DFT results

Formula & System & Functional & Remark & one third of the trace of the optical dielectric tensor \\
\hline
tetragonal (P42/nmc) Hf0.25Zr0.75O2 with Ti on 6.25% of the cation sites & stress-free, one quasi-random Zr23Hf7Ti2O64 cell & r2SCAN+rVV10 & not checked against measurements; the cell is held, and may deform if free & 5.09 \\